compound & space group & case & theory & result \\
\hline
tetragonal K$_{2}$ClBr & #123 & - & PBE & lowest q = 0 optical phonon frequency ν$_{opt}$ (minus sign if imaginary) 49.42 cm-1; direction-averaged optical dielectric constant 2.397; isotropically averaged refractive index n(λ → ∞) 1.548; optical birefringence (extraordinary minus ordinary) -0.003 \\
tetragonal SnPbBa$_{2}$F$_{8}$ & #99 & - & SevenNet-l3i5+D3(BJ) (machine-learned potential) & lowest q = 0 optical phonon frequency ν$_{opt}$ (minus sign if imaginary) 27.01 cm-1 \\
cubic zinc sulphide & - & (111) in-plane biaxial strain of +1% & PET-OMAD-S+D3(BJ) (machine-learned potential) & lowest q = 0 optical phonon frequency ν$_{opt}$ (minus sign if imaginary) 285.4 cm-1 \\
GaTa & Cmmm & -1.5% uniaxial strain along [010] & PBE & lowest q = 0 optical phonon frequency ν$_{opt}$ (minus sign if imaginary) 56.25 cm-1 \\
orthorhombic MgCaAsI & #25 & - & PBEsol & lowest q = 0 optical phonon frequency ν$_{opt}$ (minus sign if imaginary) 32.81 cm-1 \\
tetragonal YTOS & #139 & pressurized to 8 GPa & PBEsol & lowest q = 0 optical phonon frequency ν$_{opt}$ (minus sign if imaginary) 74.07 cm-1 \\
YLuO3 & P3m1 & - & PBEsol & lowest q = 0 optical phonon frequency ν$_{opt}$ (minus sign if imaginary) 122.8 cm-1; direction-averaged optical dielectric constant 4.440; isotropically averaged refractive index n(λ → ∞) 2.107; optical birefringence (extraordinary minus ordinary) -0.036 \\
trigonal ZnCd$_{2}$S$_{3}$ & #156 & - & PBE & lowest q = 0 optical phonon frequency ν$_{opt}$ (minus sign if imaginary) 38.23 cm-1 \\
trigonal Bi$_{2}$LaLi$_{3}$ & #164 & (0001) in-plane biaxial strain of +2% & PBE+D3(BJ) & lowest q = 0 optical phonon frequency ν$_{opt}$ (minus sign if imaginary) 63.07 cm-1 \\
hexagonal CsMgCl3 & P63/mmc & - & PBE & lowest q = 0 optical phonon frequency ν$_{opt}$ (minus sign if imaginary) 30.05 cm-1; direction-averaged optical dielectric constant 2.624; isotropically averaged refractive index n(λ → ∞) 1.620; optical birefringence (extraordinary minus ordinary) 0.017 \\
hcp copper & #194 & +1% strain applied along the [11$\bar{2}$0] axis & EAM (force field) & lowest q = 0 optical phonon frequency ν$_{opt}$ (minus sign if imaginary) 105.0 cm-1 \\
hexagonal Ge$_{5}$Si & #189 & - & LDA & lowest q = 0 optical phonon frequency ν$_{opt}$ (minus sign if imaginary) 58.66 cm-1 \\